Simulation summary

mBJ run on TiAuGa (space group F4̄3m, no. 216) finished: calculated minimum direct gap minus fundamental gap with the modified Becke–Johnson potential = 0.20 eV
mBJ run on silver(I) selenide (space group Pbcm, no. 57) finished: calculated minimum direct gap minus fundamental gap with the modified Becke–Johnson potential = 0.33 eV
mBJ run on OsRhSb₅Se (space group P1, no. 1) finished: calculated minimum direct gap minus fundamental gap with the modified Becke–Johnson potential = 0.14 eV